Relaxed structures from a DFT study of Mg on Al's site near the interface of amorphous Al2O3 on amorphous InGaZnO4

They can include metastable forms and reference structures, such as a clean host or a free molecule. Learned potentials proposed many of the starting structures, and made any amorphous part.

A periodic cell (Al51Ga20In20MgO158Zn20, charge +1), relaxed in r2SCAN:
270
Lattice="11 0 0 0 11 0 0 0 25.6374" pbc="T T T"
O 7.702 9.639 0.209
O 0.312 9.919 0.245
Ga 8.279 3.749 0.269
In 2.537 3.892 0.497
O 5.576 7.011 0.632
Zn 6.923 0.28 0.657
Zn 3.563 0.514 0.662
Ga 5.614 5.198 1.122
O 8.948 5.313 1.087
In 3.524 7.421 1.091
In 9.435 9.124 1.07
O 5.833 3.215 1.196
In 10.93 6.142 1.15
O 1.378 7.71 1.164
O 3.757 5.281 1.454
O 9.052 2.711 1.628
Zn 10.961 2.889 1.644
O 3.357 9.792 1.586
O 0.377 0.976 1.744
O 3.071 2.162 1.65
Zn 1.486 9.63 1.847
O 0.861 4.476 2.212
O 5.828 0.284 2.362
O 9.654 7.527 2.54
Ga 5.8 2.105 2.598
O 8.838 10.577 2.579
O 6.383 5.536 2.902
Zn 8.438 5.797 2.946
Ga 10.409 0.297 3.14
O 4.31 7.678 3.094
Ga 2.846 2.01 3.446
Zn 8.853 2.857 3.539
O 0.44 9.718 3.518
In 4.304 9.879 3.459
O 1.076 6.722 3.758
O 7.152 2.093 3.86
O 4.593 2.686 3.908
Zn 4.961 4.69 3.988
Ga 1.331 4.869 3.982
Ga 10.74 7.977 3.977
O 2.935 0.348 4.17
In 7.394 10.907 4.156
O 9.334 4.552 4.255
Zn 2.893 7.118 4.289
In 6.043 7.311 4.316
O 1.655 3.007 4.381
O 10.128 1.481 4.525
O 6.037 9.373 4.462
O 3.198 5.196 4.603
O 7.932 6.898 5.04
Zn 1.638 10.178 5.047
O 2.995 8.823 5.134
Ga 5.705 2.408 5.514
O 8.762 10.072 5.545
O 6.15 4.232 5.572
Zn 0.132 2.938 5.674
O 10.651 8.118 5.784
O 0.83 4.892 5.912
O 6.565 0.875 5.955
In 8.3 4.996 5.975
O 5.056 6.811 6.144
In 2.78 4.045 6.403
In 9.781 0.549 6.53
O 4.13 2.33 6.607
In 8.672 8.242 6.625
Zn 0.289 6.529 6.737
O 0.845 10.744 6.734
In 3.885 8.283 6.958
Zn 2.725 0.918 7.11
O 9.713 2.639 7.053
O 1.488 2.523 7.2
O 4.131 10.381 7.336
Zn 5.652 5.366 7.359
O 9.408 6.29 7.415
O 1.746 7.674 7.61
In 6.343 10.809 7.681
O 7.428 4.432 7.799
O 7.018 8.798 7.811
Ga 0.803 9.281 7.888
O 3.993 4.512 8.064
O 8.418 0.411 8.171
In 8.07 2.545 8.53
Ga 4.391 2.695 8.562
O 10.101 9.035 8.606
O 6.061 1.876 8.654
In 0.22 3.054 8.805
Zn 8.528 5.511 9.04
O 3.309 1.156 9.127
O 4.179 8.306 9.078
O 5.918 6.099 9.243
Ga 3.855 10.207 9.246
O 1.93 9.75 9.354
O 10.923 1.112 9.525
Zn 2.232 7.602 9.582
O 9.412 3.809 9.668
In 6.301 8.141 9.666
O 5.681 10.38 9.825
O 1.663 3.898 10.027
In 9.336 10.933 10.022
Zn 1.619 0.514 10.102
Ga 9.972 7.903 10.124
O 8.302 7.064 10.229
Ga 4.649 5.268 10.272
O 4.515 3.403 10.386
O 0.471 6.92 10.364
Zn 6.087 1.259 10.554
O 8.038 1.51 10.601
O 3.175 6.389 10.753
Ga 2.863 2.998 11.19
O 9.748 9.361 11.299
In 1.191 5.343 11.597
O 2.159 1.395 11.688
In 9.171 2.832 11.743
O 3.401 9.354 11.796
Ga 4.226 7.498 11.945
O 5.424 5.896 11.968
Zn 7.522 6.29 11.97
O 5.91 8.451 11.955
O 5.205 1.211 12.234
O 10.923 3.708 12.273
O 8.13 4.553 12.397
Zn 5.019 10.311 12.379
O 2.834 4.237 12.537
O 10.12 1.056 12.74
Ga 0.94 1.242 13.039
Ga 9.808 8.938 13.103
O 8.316 7.744 13.216
Ga 2.307 9.119 13.298
Zn 4.367 4.9 13.407
O 0.562 8.282 13.395
O 3.276 7.349 13.485
O 0.601 5.627 13.633
Ga 5.941 2.031 13.663
O 7.798 2.191 13.736
Ga 6.71 8.438 13.771
O 1.549 10.744 13.898
O 5.885 3.842 13.982
O 6.268 10.194 14.048
Al 0.073 4.015 14.081
Al 7.76 4.069 14.058
O 1.004 2.521 14.308
Al 0.668 7.002 14.639
O 9.502 9.934 14.596
In 9.316 1.062 14.773
O 9.439 3.816 14.837
O 7.475 5.591 15.029
O 3.153 9.243 15.072
O 5.751 7.617 15.217
O 4.147 5.704 15.319
Al 3.674 7.521 15.306
O 5.336 1.46 15.353
O 10.23 7.247 15.608
Al 1.984 10.44 15.639
O 2.001 6.794 15.728
Al 6.196 10.936 15.655
O 3.089 3.414 15.81
Al 5.841 5.713 15.827
O 0.681 4.279 16.043
Al 8.665 6.498 16.032
Al 1.426 2.53 16.061
Al 2.471 5.063 16.062
Al 9.851 8.985 16.075
O 7.837 0.323 16.206
O 2.269 1.009 16.288
O 8.202 8.249 16.349
O 10.546 1.883 16.443
Al 4.613 2.771 16.391
O 0.499 9.67 16.353
Al 9.821 3.577 16.658
O 5.764 4.111 16.752
O 5.551 9.761 16.786
Al 6.534 8.232 16.934
O 8.088 2.819 17.233
O 8.943 5.158 17.187
O 3.981 7.675 17.279
O 6.657 6.401 17.368
Al 7.291 4.335 17.616
O 2.752 10.17 17.672
Al 7.913 1.159 17.765
O 2.527 5.223 17.836
Al 4.214 9.32 17.846
O 4.316 1.947 17.905
O 1.552 2.591 18.038
Al 2.654 1.067 18.124
Al 1.007 9.595 18.064
Al 2.751 6.888 18.315
O 10.336 3.523 18.482
O 1.384 7.956 18.547
O 10.192 9.104 18.524
O 6.503 0.546 18.638
Al 10.902 1.794 18.634
Al 1.176 4.307 18.632
O 9.34 0.815 18.741
O 6.767 8.517 18.712
O 0.894 0.213 18.814
O 0.135 5.752 18.904
Al 7.216 6.801 19.148
Al 9.463 5.049 19.211
O 7.484 4.758 19.326
O 8.962 6.846 19.328
Al 10.708 7.453 19.251
Al 5.136 1.537 19.452
O 4.564 9.362 19.631
Al 9.483 10.303 19.648
Al 6.399 9.983 19.8
O 3.348 0.919 19.864
O 3.476 6.75 19.926
O 1.899 4.244 20.331
O 0.46 1.923 20.429
O 5.985 2.83 20.443
O 5.963 6.407 20.353
O 8.008 10.186 20.526
Al 0.994 0.202 20.704
Al 4.851 7.783 20.745
Al 6.171 4.642 20.791
O 2.106 9.768 20.847
O 5.578 0.377 20.863
O 9.774 4.708 20.939
Al 3.782 10.525 20.931
Al 2.966 5.486 21.037
O 0.135 7.479 20.986
O 10.476 10.347 21.06
Al 1.315 2.996 21.467
O 6.203 8.802 21.453
O 4.391 4.616 21.658
Al 6.597 1.677 21.816
Al 0.071 5.759 21.809
Al 1.696 8.194 21.785
O 3.62 8.192 22.029
O 1.823 6.284 22.121
O 8.27 2.344 22.236
Al 7.596 9.621 22.163
O 7.192 4.853 22.298
Al 8.871 4.187 22.39
O 1.007 0.487 22.513
O 2.706 2.476 22.492
O 0.46 3.972 22.628
O 3.871 10.979 22.726
Al 4.144 3.395 22.928
Al 10.617 10.244 22.863
O 6.995 0.133 23.008
O 9.085 9.077 22.98
O 5.611 2.425 23.119
O 9.852 5.929 23.096
Al 2.473 0.873 23.296
O 0.788 8.872 23.269
Al 6.607 5.752 23.734
O 5.022 6.433 23.667
Al 4.157 7.946 23.679
Al 5.339 10.853 23.743
Al 9.295 7.448 23.761
Al 8.69 1.694 23.855
O 7.65 7.076 24.147
O 10.018 0.539 24.174
O 9.317 3.542 24.191
O 5.273 9.193 24.239
Al 0.096 3.951 24.32
O 4.054 3.505 24.694
O 2.798 7.981 24.774
O 2.152 0.559 24.957
Al 5.722 2.679 25.01
Al 1.042 8.389 25.015
O 6.664 4.54 25.076
O 5.194 0.858 25.225
O 7.513 1.974 25.178
O 0.997 5.147 25.224
O 10.291 7.665 25.23
Mg 6.596 8.244 25.246
O 0.58 2.592 25.355
Al 0.447 0.749 25.502

A periodic cell (Al51Ga20In20MgO158Zn20, charge +1), relaxed in r2SCAN:
270
Lattice="11 0 0 0 11 0 0 0 25.6374" pbc="T T T"
O 7.711 9.633 0.237
Ga 8.27 3.73 0.273
O 0.308 9.915 0.254
In 2.531 3.884 0.505
Zn 6.903 0.268 0.647
O 5.574 7.004 0.631
Zn 3.566 0.503 0.662
Ga 5.612 5.189 1.131
O 8.952 5.296 1.071
In 10.931 6.13 1.133
In 3.52 7.418 1.092
In 9.441 9.117 1.102
O 5.84 3.206 1.205
O 1.376 7.702 1.159
O 3.755 5.28 1.452
O 3.071 2.151 1.645
O 9.034 2.699 1.645
O 3.369 9.77 1.576
Zn 10.945 2.875 1.655
O 0.365 0.965 1.761
Zn 1.499 9.625 1.843
O 0.858 4.463 2.204
O 5.808 0.276 2.331
O 9.679 7.493 2.542
Ga 5.821 2.083 2.601
O 8.868 10.527 2.657
O 6.399 5.53 2.904
Zn 8.453 5.759 2.932
O 4.354 7.674 3.092
Ga 10.438 0.281 3.188
Ga 2.875 1.994 3.443
In 4.355 9.88 3.434
O 0.472 9.694 3.52
Zn 8.869 2.81 3.568
O 1.136 6.709 3.744
O 7.161 2.045 3.878
O 4.618 2.67 3.91
Zn 4.997 4.675 4.007
Ga 1.352 4.851 3.968
Ga 10.782 7.942 3.967
O 2.968 0.327 4.157
O 9.329 4.528 4.245
Zn 2.948 7.1 4.303
In 6.091 7.318 4.324
In 7.472 10.898 4.258
O 1.674 2.986 4.368
O 6.084 9.382 4.457
O 10.127 1.452 4.574
O 3.222 5.175 4.59
Zn 1.68 10.145 5.034
O 7.965 6.903 5.07
O 3.053 8.807 5.133
Ga 5.731 2.378 5.525
O 6.177 4.204 5.579
Zn 0.137 2.882 5.66
O 8.809 10.094 5.689
O 10.697 8.082 5.766
O 0.832 4.857 5.884
O 6.636 0.888 6.031
In 8.321 4.989 5.973
O 5.078 6.783 6.127
In 2.783 4.014 6.374
O 4.134 2.3 6.585
In 9.842 0.509 6.747
Zn 0.328 6.498 6.727
In 8.738 8.226 6.684
O 0.918 10.713 6.735
In 3.95 8.273 6.965
Zn 2.747 0.881 7.091
O 9.719 2.621 7.087
O 1.495 2.5 7.185
Zn 5.662 5.345 7.359
O 9.45 6.238 7.405
O 4.186 10.362 7.352
O 1.817 7.621 7.588
O 7.44 4.434 7.801
O 7.016 8.771 7.815
In 6.41 10.803 7.755
Ga 0.854 9.218 7.851
O 3.991 4.493 8.036
O 8.445 0.396 8.381
In 8.06 2.549 8.547
Ga 4.374 2.685 8.536
O 10.145 8.906 8.474
O 6.046 1.884 8.649
In 0.232 3.067 8.784
Zn 8.537 5.526 9.032
O 3.311 1.143 9.104
O 4.206 8.288 9.095
O 5.919 6.078 9.246
O 1.947 9.719 9.336
Ga 3.87 10.187 9.253
O 10.925 1.076 9.396
Zn 2.24 7.576 9.573
O 9.436 3.842 9.662
In 6.317 8.128 9.673
O 5.669 10.396 9.886
Zn 1.617 0.51 10.025
O 1.658 3.916 10.014
Ga 9.978 7.936 10.065
O 8.309 7.08 10.216
Ga 4.653 5.255 10.282
In 9.362 0.18 10.391
O 4.502 3.388 10.379
O 0.468 6.938 10.371
Zn 6.003 1.348 10.56
O 7.936 1.701 10.663
O 3.17 6.371 10.755
Ga 2.84 3.003 11.181
O 9.743 9.358 11.274
O 2.13 1.389 11.631
In 1.182 5.351 11.6
In 9.147 3.01 11.72
O 3.408 9.341 11.783
Ga 4.219 7.487 11.946
O 5.408 5.888 11.973
Zn 7.496 6.353 11.967
O 5.917 8.429 11.968
O 5.173 1.215 12.26
O 10.96 3.677 12.283
Zn 5.042 10.305 12.323
O 8.114 4.642 12.444
O 10.075 1.008 12.489
O 2.812 4.216 12.549
Ga 0.882 1.232 12.948
Ga 9.807 8.927 13.08
O 8.308 7.767 13.232
Ga 2.296 9.118 13.272
Zn 4.356 4.878 13.408
O 0.551 8.277 13.387
O 3.256 7.351 13.48
O 0.567 5.626 13.628
Ga 5.946 2.022 13.673
O 7.811 2.204 13.736
Ga 6.697 8.45 13.791
O 1.505 10.745 13.843
O 5.876 3.831 13.993
O 6.266 10.207 14.049
Al 0.055 4.008 14.089
Al 7.733 4.094 14.076
O 0.832 2.409 14.319
Al 0.646 7 14.633
O 9.511 9.979 14.551
In 9.313 1.092 14.758
O 9.412 3.827 14.848
O 7.445 5.607 15.048
O 3.107 9.249 15.06
O 5.724 7.626 15.223
O 4.124 5.704 15.313
Al 3.642 7.525 15.3
O 5.338 1.466 15.366
O 10.205 7.268 15.595
Al 1.931 10.452 15.589
O 1.976 6.788 15.723
Al 6.191 10.94 15.661
O 3.059 3.396 15.77
Al 5.811 5.731 15.839
Al 1.388 2.512 16.049
O 0.673 4.263 15.993
Al 2.452 5.053 16.044
Al 8.645 6.515 16.036
Al 9.823 9.012 16.038
O 7.838 0.326 16.204
O 2.238 0.999 16.274
O 8.178 8.275 16.327
O 0.465 9.689 16.342
Al 4.592 2.778 16.381
O 10.503 1.882 16.475
Al 9.782 3.579 16.666
O 5.731 4.129 16.765
O 5.53 9.767 16.788
Al 6.516 8.244 16.938
O 8.058 2.833 17.236
O 8.927 5.171 17.189
O 3.956 7.679 17.27
O 6.644 6.416 17.375
Al 7.264 4.353 17.621
O 2.731 10.177 17.685
Al 7.897 1.167 17.763
O 2.502 5.215 17.82
Al 4.188 9.324 17.843
O 4.288 1.954 17.896
O 1.531 2.593 18.022
Al 2.632 1.063 18.116
Al 0.986 9.603 18.054
Al 2.726 6.883 18.303
O 10.321 3.534 18.48
O 1.365 7.959 18.53
O 10.181 9.114 18.536
O 6.482 0.556 18.63
Al 10.879 1.797 18.626
Al 1.164 4.303 18.642
O 6.758 8.528 18.713
O 0.87 0.219 18.811
O 9.315 0.827 18.754
O 0.128 5.755 18.914
Al 9.45 5.058 19.214
Al 7.205 6.813 19.155
O 7.47 4.769 19.329
O 8.952 6.853 19.328
Al 10.697 7.462 19.25
Al 5.115 1.547 19.444
O 4.55 9.366 19.628
Al 9.469 10.311 19.652
Al 6.383 9.993 19.798
O 3.329 0.927 19.86
O 3.457 6.749 19.914
O 1.898 4.239 20.33
O 0.448 1.93 20.423
O 5.968 2.838 20.438
O 5.947 6.415 20.353
O 7.991 10.192 20.526
Al 0.979 0.207 20.701
Al 4.834 7.789 20.738
Al 6.158 4.649 20.794
O 2.093 9.771 20.847
O 5.561 0.386 20.857
O 9.76 4.713 20.94
Al 3.767 10.535 20.924
Al 2.955 5.49 21.034
O 0.125 7.485 20.986
O 10.461 10.356 21.065
Al 1.307 2.993 21.469
O 6.186 8.808 21.451
O 4.38 4.626 21.666
Al 6.584 1.684 21.81
Al 0.056 5.761 21.81
Al 1.685 8.198 21.787
O 3.607 8.181 22.029
O 1.807 6.285 22.117
O 8.258 2.346 22.232
Al 7.584 9.621 22.16
O 7.18 4.857 22.301
Al 8.86 4.188 22.392
O 0.998 0.496 22.511
O 2.699 2.478 22.497
O 0.448 3.97 22.626
O 3.858 10.975 22.722
Al 4.135 3.4 22.933
Al 10.605 10.248 22.865
O 6.985 0.135 23.002
O 9.072 9.076 22.979
O 5.603 2.432 23.115
O 9.839 5.932 23.097
Al 2.463 0.873 23.299
O 0.779 8.877 23.27
Al 6.601 5.75 23.743
O 5.013 6.431 23.685
Al 4.152 7.949 23.68
Al 5.33 10.852 23.733
Al 8.681 1.69 23.849
Al 9.285 7.45 23.766
O 10.009 0.534 24.175
O 9.309 3.535 24.188
O 7.641 7.076 24.155
O 5.275 9.192 24.236
Al 0.089 3.936 24.321
O 4.048 3.503 24.699
O 2.793 7.985 24.772
O 2.144 0.554 24.961
Al 5.715 2.678 25.011
Al 1.036 8.39 25.016
O 6.656 4.533 25.08
O 5.185 0.857 25.211
O 7.506 1.968 25.176
O 0.999 5.134 25.214
O 10.286 7.664 25.232
Mg 6.597 8.25 25.256
O 0.564 2.581 25.364
Al 0.439 0.741 25.513

A periodic cell (Al51Ga20In20MgO158Zn20, charge -1), relaxed in r2SCAN:
270
Lattice="11 0 0 0 11 0 0 0 25.6374" pbc="T T T"
O 0.309 9.943 0.242
Ga 8.314 3.877 0.306
O 5.402 6.951 0.343
O 7.667 9.582 0.262
In 2.59 3.9 0.52
Zn 6.949 0.283 0.627
Zn 3.572 0.536 0.657
Ga 5.646 5.215 0.975
O 9.024 5.422 1.093
In 3.524 7.408 1.072
O 1.405 7.748 1.149
In 9.436 9.139 1.083
O 5.673 3.133 1.221
In 10.985 6.174 1.204
O 9.047 2.75 1.598
Zn 10.955 2.919 1.643
O 3.798 5.249 1.555
O 3.353 9.82 1.579
O 0.355 0.997 1.744
O 2.982 2.137 1.652
Zn 1.489 9.663 1.846
O 0.891 4.475 2.228
O 5.85 0.223 2.385
Ga 5.799 2.047 2.596
O 9.667 7.585 2.562
O 8.834 10.594 2.581
O 6.403 5.597 2.794
Zn 8.441 5.835 2.932
Ga 10.397 0.319 3.141
O 4.312 7.704 3.064
Ga 2.84 2.009 3.451
Zn 8.833 2.893 3.501
O 0.446 9.749 3.523
In 4.304 9.873 3.458
O 1.063 6.733 3.724
O 7.161 2.079 3.843
Zn 4.916 4.683 3.774
O 4.586 2.668 3.895
Ga 1.348 4.882 3.988
Ga 10.754 8.009 3.992
O 2.944 0.352 4.187
In 7.374 10.894 4.153
O 9.333 4.565 4.258
Zn 2.892 7.127 4.263
In 6.019 7.289 4.291
O 1.67 3.014 4.406
O 10.127 1.501 4.526
O 6.019 9.361 4.511
O 3.208 5.204 4.587
O 7.922 6.915 5.011
O 2.973 8.823 5.141
Zn 1.642 10.194 5.058
Ga 5.725 2.457 5.484
O 6.136 4.276 5.472
O 8.757 10.072 5.534
Zn 0.123 2.965 5.668
O 10.654 8.135 5.797
O 0.843 4.907 5.913
In 8.233 5.003 5.939
O 6.585 0.919 5.96
O 5.067 6.838 6.146
In 2.805 4.044 6.375
In 9.779 0.552 6.507
O 4.16 2.342 6.605
In 8.65 8.239 6.601
Zn 0.266 6.528 6.739
O 0.833 10.75 6.742
In 3.884 8.297 6.942
Zn 2.748 0.938 7.094
O 9.738 2.625 7.064
O 1.505 2.525 7.187
Zn 5.63 5.375 7.337
O 4.139 10.401 7.324
O 9.376 6.3 7.392
O 1.735 7.669 7.618
In 6.343 10.83 7.671
O 7.404 4.406 7.77
O 7.03 8.825 7.821
Ga 0.802 9.279 7.884
O 3.988 4.516 8.059
O 8.426 0.415 8.159
In 8.076 2.548 8.515
Ga 4.401 2.709 8.56
O 10.107 9.041 8.623
O 6.066 1.875 8.669
In 0.235 3.046 8.791
Zn 8.494 5.508 9.012
O 3.314 1.167 9.126
O 4.182 8.32 9.06
O 5.933 6.101 9.249
Ga 3.859 10.218 9.227
O 1.937 9.757 9.346
O 10.926 1.127 9.569
O 9.424 3.815 9.648
Zn 2.238 7.594 9.577
In 6.292 8.138 9.656
O 5.673 10.389 9.837
O 1.689 3.879 10.007
In 9.343 10.917 9.999
Zn 1.629 0.516 10.105
Ga 9.974 7.883 10.12
O 8.305 7.056 10.227
Ga 4.673 5.274 10.287
O 4.531 3.407 10.39
O 0.474 6.904 10.372
Zn 6.1 1.271 10.569
O 8.054 1.5 10.597
O 3.188 6.392 10.753
Ga 2.875 2.985 11.194
O 9.752 9.35 11.293
In 1.2 5.304 11.584
O 2.186 1.371 11.703
In 9.21 2.837 11.702
O 3.384 9.344 11.819
O 5.895 8.468 11.949
O 5.43 5.911 11.986
Zn 7.518 6.253 11.954
Ga 4.22 7.489 11.958
O 5.204 1.213 12.248
O 10.988 3.629 12.252
O 8.129 4.514 12.377
Zn 5.008 10.314 12.352
O 2.828 4.214 12.54
O 10.12 1.046 12.751
Ga 0.942 1.242 13.037
Ga 9.805 8.919 13.087
O 8.306 7.734 13.206
Ga 2.301 9.107 13.323
Zn 4.355 4.883 13.405
O 0.56 8.261 13.397
O 3.272 7.342 13.503
O 0.57 5.593 13.614
Ga 5.917 2.023 13.698
Ga 6.691 8.426 13.745
O 7.771 2.159 13.759
O 1.534 10.731 13.923
O 5.874 3.833 14.004
Al 0.088 3.963 14.042
Al 7.761 4.033 14.033
O 6.242 10.175 14.059
O 1.01 2.479 14.348
Al 0.665 6.96 14.62
O 9.522 9.929 14.574
In 9.314 1.064 14.765
O 9.457 3.765 14.809
O 7.477 5.562 15
O 3.109 9.209 15.12
O 5.742 7.593 15.2
O 4.134 5.678 15.339
Al 3.647 7.486 15.327
O 5.318 1.437 15.394
O 10.224 7.227 15.578
O 1.982 6.748 15.722
Al 1.941 10.414 15.665
Al 6.177 10.909 15.666
Al 5.838 5.659 15.796
O 3.082 3.386 15.855
Al 8.658 6.479 16.004
Al 9.854 8.963 16.028
Al 1.427 2.498 16.098
O 0.676 4.251 16.072
Al 2.461 5.037 16.102
O 7.836 0.276 16.192
O 2.259 0.965 16.342
O 8.204 8.237 16.314
Al 4.598 2.738 16.446
O 0.473 9.649 16.416
O 10.546 1.856 16.481
Al 9.848 3.577 16.64
O 5.759 4.08 16.765
O 5.515 9.727 16.79
Al 6.525 8.204 16.879
O 8.941 5.136 17.14
O 8.098 2.789 17.161
O 6.665 6.381 17.325
O 3.965 7.623 17.315
Al 7.316 4.301 17.571
Al 7.922 1.151 17.723
O 2.753 10.125 17.766
O 2.528 5.205 17.878
Al 4.21 9.255 17.895
O 4.282 1.929 17.969
O 1.545 2.588 18.067
Al 1.001 9.567 18.148
Al 2.629 1.026 18.182
Al 2.754 6.856 18.394
O 10.296 3.503 18.487
O 6.485 0.55 18.565
Al 10.87 1.791 18.617
O 1.367 7.9 18.553
O 6.794 8.515 18.645
O 10.206 9.089 18.63
Al 1.155 4.301 18.664
O 0.862 0.239 18.805
O 9.295 0.794 18.765
O 0.096 5.725 18.89
Al 7.196 6.797 19.09
Al 9.447 5.012 19.249
O 7.491 4.673 19.281
O 8.924 6.802 19.324
Al 10.681 7.412 19.276
Al 5.098 1.466 19.506
Al 6.404 10.04 19.612
O 4.658 9.27 19.683
Al 9.436 10.283 19.684
O 3.354 0.81 19.917
O 3.434 6.761 20.035
O 5.914 6.326 20.226
O 0.445 1.965 20.43
O 6.025 2.731 20.436
O 1.851 4.288 20.374
O 7.93 10.032 20.498
Al 0.93 0.246 20.7
Al 6.155 4.544 20.682
O 1.923 9.743 20.713
O 5.643 0.268 20.839
Al 4.828 7.634 20.934
O 9.785 4.698 20.978
O 0.073 7.465 21.005
Al 3.679 10.329 20.993
Al 2.965 5.465 21.126
O 10.368 10.489 21.112
Al 1.292 3.024 21.497
O 4.388 4.471 21.539
Al 1.592 8.223 21.74
O 6.517 8.254 21.732
Al 6.625 1.619 21.838
Al 0.086 5.78 21.834
O 3.594 8.611 21.942
O 7.192 5.027 22.119
O 1.859 6.369 22.174
Al 7.633 9.566 22.187
O 8.243 2.404 22.297
Al 8.816 4.307 22.44
O 1.034 0.503 22.495
O 2.691 2.518 22.517
O 3.873 0.058 22.718
O 0.513 4.048 22.67
Al 6.612 6.633 22.683
O 4.869 6.692 22.8
Al 4.188 3.373 22.916
Al 10.615 10.308 22.891
O 6.967 0.06 22.963
O 9.137 9.129 23.02
O 5.622 2.371 23.123
O 9.822 5.966 23.1
Al 2.477 0.92 23.3
O 0.782 8.925 23.258
Al 4.078 8.073 23.582
Al 5.328 10.898 23.746
Al 9.299 7.488 23.789
Al 8.755 1.806 23.91
O 7.595 7.181 24
O 10.053 0.604 24.185
O 9.345 3.602 24.215
O 5.25 9.217 24.211
Al 0.13 3.998 24.355
O 4.091 3.578 24.67
O 2.774 7.97 24.717
O 2.149 0.574 24.953
Al 5.791 2.726 25.041
Al 1.038 8.416 24.998
O 5.194 0.867 25.237
O 7.532 1.904 25.178
O 6.711 4.448 25.191
O 10.3 7.687 25.238
Mg 6.554 8.222 25.244
O 1.042 5.181 25.261
O 0.602 2.622 25.361
Al 0.457 0.781 25.519
